Simulation summary

Compound & Case & Theory & Remark & Result \\
\hline
amorphous-phase Al₃O₃N & one He atom, at one cell's limiting aperture, a ring window of 4 Al, 1 N and 3 O atoms, centered 0.97 Å from the closest atom of the undeformed glass, nearest contact He–O 1.87 Å & PBE0-D3(BJ) on r²SCAN+rVV10 geometries & not checked against measurements; a learned potential made the glass; bonds of the glass change & barrier to permeation (highest point of the easiest path through the glass, relative to the free gas) 2.13 eV; barrier to diffusion (highest point of the easiest path through the glass, relative to the lowest site) 1.81 eV \\
porous organosilicate glass (SiCOH) with a CH3:Si ratio of 2:3 (Si₂₇C₁₈O₄₅H₅₄ model) & one Ne atom, diffusion bottleneck in a single cell, its center 2.89 Å from the closest atom of the guest-free glass, closest contact d(Ne–O) = 2.94 Å & r²SCAN on r²SCAN+rVV10 geometries & not checked against measurements; the glass is a bond-switching model; a lower path may be missing & barrier to permeation (highest point of the easiest path through the glass, relative to the free gas) -0.03 eV; barrier to diffusion (highest point of the easiest path through the glass, relative to the lowest site) 0.02 eV \\
a-SiBCN (8 at.% H, Si₂₈B₂₄N₅₄C₈H₁₀ supercell) & one Ne atom, one cell's bottleneck, 6 Si/3 B/2 C/7 N ring, center 1.53 Å from nearest pristine-glass atom, min. contact 1.89 Å (Ne–H) & r²SCAN on r²SCAN+rVV10 geometries & not checked against measurements; the glass is a bond-switching model & barrier to permeation (highest point of the easiest path through the glass, relative to the free gas) 0.51 eV; barrier to diffusion (highest point of the easiest path through the glass, relative to the lowest site) 0.57 eV \\
amorphous-phase Si₃N₄ & one He atom & rev-vdW-DF2 on r²SCAN+rVV10 geometries & not checked against measurements; a learned potential made the glass & barrier to permeation (highest point of the easiest path through the glass, relative to the free gas, median over 5 cells) 2.25 eV; barrier to diffusion (highest point of the easiest path through the glass, relative to the lowest site, median over 5 cells) 2.11 eV \\
amorphous SiO2 of low density & one H2 molecule, at one cell's bottleneck, in a ring of 10 Si and 10 O atoms, centred 2.84 Å from the nearest atom of the undisturbed glass, closest contact H to O 2.56 Å & r²SCAN on r²SCAN+rVV10 geometries & not checked against measurements; the glass is a bond-switching model; the top is approximate, as no saddle converged & barrier to permeation (highest point of the easiest path through the glass, relative to the free gas) 0.01 eV; barrier to diffusion (highest point of the easiest path through the glass, relative to the lowest site) 0.02 eV \\
a-SiOCN (11 at.% H, Si₄₀O₄₀N₁₈C₁₀H₁₄ supercell) & one HF molecule, diffusion bottleneck in a single cell, its center 2.74 Å from the closest atom of the guest-free glass, closest contact d(H–O) = 2.33 Å & r²SCAN on r²SCAN+rVV10 geometries & not checked against measurements; the glass is a bond-switching model; for the intact gas, which may also react with the glass & barrier to permeation (highest point of the easiest path through the glass, relative to the free gas) -0.19 eV; barrier to diffusion (highest point of the easiest path through the glass, relative to the lowest site) 0.33 eV \\
hybrid organosilica glass (SiCOH) with CH₂ substituted for one in four bridging oxygens (simulation cell Si₃₂C₁₆O₄₈H₃₂) & one CO molecule, bottleneck in one amorphous cell, ringed by 8 Si, 2 C and 6 O atoms, centred 2.13 Å from the closest atom of the unperturbed matrix, shortest contact d(O–H) = 2.21 Å & r²SCAN on r²SCAN+rVV10 geometries & not checked against measurements; the glass is a bond-switching model & barrier to permeation (highest point of the easiest path through the glass, relative to the free gas) 1.03 eV; barrier to diffusion (highest point of the easiest path through the glass, relative to the lowest site) 1.13 eV \\
phosphosilicate glass with one P to eight Si (modelled as Si32P4O74) & one CO2 molecule, at one cell's bottleneck, in a ring of 12 Si and 12 O atoms, centred 2.03 Å from the nearest atom of the undisturbed glass, closest contact C to O 2.42 Å & rev-vdW-DF2 on r²SCAN+rVV10 geometries & not checked against measurements; the glass is a bond-switching model & barrier to permeation (highest point of the easiest path through the glass, relative to the free gas) 0.75 eV; barrier to diffusion (highest point of the easiest path through the glass, relative to the lowest site) 1.15 eV \\
C₉₆H₅₄ model of a-C:H at 36 at% H & one HF molecule, bottleneck of one supercell, 27-atom C ring, centered 1.53 Å from the nearest atom of the pristine host, shortest guest–host distance 1.69 Å for H···H & r²SCAN on r²SCAN+rVV10 geometries & not checked against measurements; the glass is a bond-switching model & barrier to permeation (highest point of the easiest path through the glass, relative to the free gas) 0.82 eV; barrier to diffusion (highest point of the easiest path through the glass, relative to the lowest site) 1.11 eV \\
amorphous-phase ZrO₂ & one N2 molecule, diffusion bottleneck in a single cell, its center 1.51 Å from the closest atom of the guest-free glass, closest contact d(N–O) = 2.03 Å & PBE0-D3(BJ) on r²SCAN+rVV10 geometries & not checked against measurements; a learned potential made the glass; for the intact gas, which may also react with the glass; one of the path's saddles is unconfirmed, so the barrier may be too low; a lower path may be missing & barrier to permeation (highest point of the easiest path through the glass, relative to the free gas) 5.25 eV; barrier to diffusion (highest point of the easiest path through the glass, relative to the lowest site) 3.51 eV \\
sp²-bonded amorphous BN & one He atom, at the bottleneck of one simulation cell, within a ring of 6 B and 6 N, centered 1.81 Å from the nearest atom of the unperturbed glass, shortest contact He···N 2.02 Å & r²SCAN+rVV10 & not checked against measurements; the glass is a bond-switching model & barrier to permeation (highest point of the easiest path through the glass, relative to the free gas) 1.61 eV; barrier to diffusion (highest point of the easiest path through the glass, relative to the lowest site) 1.66 eV; zero-point correction to the barrier to permeation 0.10 eV \\
Si₄₂C₁₀O₆₄ model of amorphous silicon oxycarbide containing 9 at.% carbon and no hydrogen & one Cl2 molecule, at the bottleneck of one simulation cell, within a ring of 9 Si and 9 O, centered 2.43 Å from the nearest atom of the unperturbed glass, shortest contact Cl···O 2.63 Å & rev-vdW-DF2 on r²SCAN+rVV10 geometries & not checked against measurements; the glass is a bond-switching model; for the intact gas, which may also react with the glass & barrier to permeation (highest point of the easiest path through the glass, relative to the free gas) 0.85 eV; barrier to diffusion (highest point of the easiest path through the glass, relative to the lowest site) 1.41 eV \\
amorphous SiO₂ network averaging 1/6 OH group per Si atom (model stoichiometry Si₃₆O₇₅H₆) & one HCl molecule & rev-vdW-DF2 on r²SCAN+rVV10 geometries & not checked against measurements; the glass is a bond-switching model; in some cells the top is approximate, as no saddle converged, or a lower path may be missing & barrier to permeation (highest point of the easiest path through the glass, relative to the free gas, median over 5 cells) 0.74 eV; barrier to diffusion (highest point of the easiest path through the glass, relative to the lowest site, median over 5 cells) 1.09 eV \\
amorphous-phase HfSiO₄ & one Kr atom, at one cell's limiting aperture, a ring window of 3 Hf, 4 Si and 7 O atoms, centered 1.94 Å from the closest atom of the undeformed glass, nearest contact Kr–O 2.53 Å & rev-vdW-DF2 on r²SCAN+rVV10 geometries & not checked against measurements; a learned potential made the glass; bonds of the glass change & barrier to permeation (highest point of the easiest path through the glass, relative to the free gas) 2.79 eV; barrier to diffusion (highest point of the easiest path through the glass, relative to the lowest site) 2.45 eV \\
hydrogenated amorphous silicon carbon nitride (SiCN:H) with 39 at.% H (model composition Si₃₆N₂₂C₂₈H₅₄) & one H2O molecule, one simulation cell's bottleneck, Si13C10N3 ring, centered 1.92 Å from the closest atom of the pristine glass, closest contact H···H = 1.95 Å & r²SCAN on r²SCAN+rVV10 geometries & not checked against measurements; the glass is a bond-switching model; for the intact gas, which may also react with the glass & barrier to permeation (highest point of the easiest path through the glass, relative to the free gas) 0.31 eV; barrier to diffusion (highest point of the easiest path through the glass, relative to the lowest site) 0.71 eV \\
amorphous-phase Si₄O₅N₂ & one Kr atom, at one cell's limiting aperture, a ring window of 8 Si, 4 N and 4 O atoms, centered 1.77 Å from the closest atom of the undeformed glass, nearest contact Kr–O 2.53 Å & rev-vdW-DF2 on r²SCAN+rVV10 geometries & not checked against measurements; a learned potential made the glass & barrier to permeation (highest point of the easiest path through the glass, relative to the free gas) 3.97 eV; barrier to diffusion (highest point of the easiest path through the glass, relative to the lowest site) 3.70 eV \\
amorphous AlN & one H2 molecule, at one cell's bottleneck, in a ring of 3 Al and 3 N atoms, centred 1.74 Å from the nearest atom of the undisturbed glass, closest contact H to N 1.70 Å & r²SCAN on r²SCAN+rVV10 geometries & not checked against measurements; a learned potential made the glass; for the intact gas, which may also react with the glass & barrier to permeation (highest point of the easiest path through the glass, relative to the free gas) 4.53 eV; barrier to diffusion (highest point of the easiest path through the glass, relative to the lowest site) 3.79 eV \\
hydrogenated amorphous silicon, with 10% H (modelled as H12Si108) & one H2 molecule & r²SCAN on r²SCAN+rVV10 geometries & not checked against measurements; a learned potential made the glass; for the intact gas, which may also react with the glass; in some cells the gas only turns or shifts at the saddle, or the barrier is only a lower bound for its path & barrier to permeation (highest point of the easiest path through the glass, relative to the free gas, median over 5 cells) 1.51 eV; barrier to diffusion (highest point of the easiest path through the glass, relative to the lowest site, median over 5 cells) 1.25 eV \\
organosilicate glass (SiCOH) with one methyl group to three Si (modelled as Si30C10O55H30) & one NO molecule, at one cell's bottleneck, centred 1.8 Å from the nearest atom of the undisturbed glass, closest contact O to H 2.44 Å & PBE0-D3(BJ) on r²SCAN+rVV10 geometries & not checked against measurements; the glass is a bond-switching model; the search can miss sites where the gas takes an electron or reacts; the top is approximate, as no saddle converged & barrier to permeation (highest point of the easiest path through the glass, relative to the free gas) 0.00 eV; barrier to diffusion (highest point of the easiest path through the glass, relative to the lowest site) 0.24 eV \\
Si₂₈B₆P₄O₇₅ model of BPSG with three B and two P for every 14 Si & one Xe atom, at the diffusion bottleneck of one model cell, within a ring of 7 silicon, 1 boron and 8 oxygen atoms, centred 1.62 Å from the nearest atom of the undistorted glass, with a closest contact of 2.68 Å between Xe and B & PBE0-D3(BJ) on r²SCAN+rVV10 geometries & not checked against measurements; the glass is a bond-switching model & barrier to permeation (highest point of the easiest path through the glass, relative to the free gas) 3.00 eV; barrier to diffusion (highest point of the easiest path through the glass, relative to the lowest site) 3.27 eV \\
amorphous-phase Ta₂O₅ & one H2O molecule, at the bottleneck of one simulation cell, within a ring of 7 Ta and 7 O, centered 1.98 Å from the nearest atom of the unperturbed glass, shortest contact H···O 1.80 Å & r²SCAN on r²SCAN+rVV10 geometries & not checked against measurements; a learned potential made the glass; bonds of the glass change; for the intact gas, which may also react with the glass; one of the path's saddles is unconfirmed, so the barrier may be too low; a lower path may be missing & barrier to permeation (highest point of the easiest path through the glass, relative to the free gas) 1.20 eV; barrier to diffusion (highest point of the easiest path through the glass, relative to the lowest site) 2.02 eV \\
amorphous-phase Si₂N₂O & one He atom, at one cell's limiting aperture, a ring window of 6 Si, 5 N and 1 O atoms, centered 1.97 Å from the closest atom of the undeformed glass, nearest contact He–O 2.09 Å & PBE0-D3(BJ) on r²SCAN+rVV10 geometries & not checked against measurements; a learned potential made the glass & barrier to permeation (highest point of the easiest path through the glass, relative to the free gas) 0.68 eV; barrier to diffusion (highest point of the easiest path through the glass, relative to the lowest site) 0.74 eV \\
OSG network (SiCOH) of composition Si₂₂C₂₂O₃₃H₆₆ with as many CH3 groups as silicon atoms & one Ar atom, diffusion bottleneck in a single cell, its center 1.81 Å from the closest atom of the guest-free glass, closest contact d(Ar–H) = 2.67 Å & r²SCAN+rVV10 & not checked against measurements; the glass is a bond-switching model; the top is approximate, as no saddle converged & barrier to permeation (highest point of the easiest path through the glass, relative to the free gas) 0.21 eV; barrier to diffusion (highest point of the easiest path through the glass, relative to the lowest site) 0.42 eV; zero-point correction to the barrier to permeation 0.01 eV \\
fluorinated silicate glass (SiOF) containing 7 at.% F (Si₃₆F₈O₆₈ cell) & one Cl2 molecule, at the bottleneck of one simulation cell, within a ring of 11 Si and 11 O, centered 2.14 Å from the nearest atom of the unperturbed glass, shortest contact Cl···O 2.73 Å & PBE0-D3(BJ) on r²SCAN+rVV10 geometries & not checked against measurements; the glass is a bond-switching model & barrier to permeation (highest point of the easiest path through the glass, relative to the free gas) 1.53 eV; barrier to diffusion (highest point of the easiest path through the glass, relative to the lowest site) 2.03 eV \\
hydrogenated amorphous silicon carbon nitride (SiCN:H) with 21 at.% H (model composition Si₄₆N₃₂C₂₆H₂₈) & one Kr atom, one cell's bottleneck, 11 Si/5 C/6 N ring, center 1.73 Å from nearest pristine-glass atom, min. contact 2.34 Å (Kr–H) & rev-vdW-DF2 on r²SCAN+rVV10 geometries & not checked against measurements; the glass is a bond-switching model & barrier to permeation (highest point of the easiest path through the glass, relative to the free gas) 1.19 eV \\